DFT results

1. PbZn3TeSeS2 (space group Pm, #6): r²SCAN hole conductivity effective mass (directional harmonic mean) 0.862 m0, highest Γ-point phonon frequency of the simulation cell 307.3 1/cm, E_mix (ref. PbZn3TeSe3 and PbZn3TeS3, both Pm) 14.83 meV per atom
2. In2AlNAs2 (space group Cm, #8): PET-OMAD-S (machine-learned potential) bulk elastic modulus 77 GPa
3. Ba2ZrSnO6 (space group Fm-3m, #225), under an applied pressure of 3 GPa: r2SCAN+rVV10 atomic volume 14 Å³ per atom
4. In2C3N6 (space group C2/m, #12), uniaxial [100] strain of -3%: B3LYP theoretical band gap E_g 3.1 eV
5. LuSb2O4Cl (space group P4/mmm, #123), +1.6% biaxial strain parallel to (100): r2SCAN+D3(BJ) energy relative to the unstrained structure 3.130 meV per atom, average in-plane stress (tensile positive) 2.039 GPa
6. KAlSeTe (space group I2_12_12_1, #24), uniaxial [010] strain of +2.4%: r2SCAN+SOC energy relative to the unstrained structure 2.274 meV per atom, stress along the uniaxial loading direction (positive for tension) 0.930 GPa
7. Ba2SH2 (space group P-3m1, #164), under an applied pressure of 4.5 GPa: GGA-PBEsol (remark: without LO-TO splitting) highest-frequency Γ mode without LO–TO splitting 818 1/cm
8. LuLi2GaS4 (space group I-4, #82): PET-OMat-S (machine-learned potential) C44 18.68 GPa, Poisson's ratio ν_H in the Hill approximation 0.337, v_L (polycrystal) 4.003 km/s, aggregate shear-wave velocity V_S 1.985 km/s, Θ_D (elastic) 234.4 K